Computed values

Calculations on the (0001) face of Cr<sub>6</sub>C<sub>2</sub>N in P-31m (terminated by half a plane of N over 2 Cr) with r2SCAN yield a change in distance of the outermost N atoms from the slab midplane on relaxation of -0.22 Å.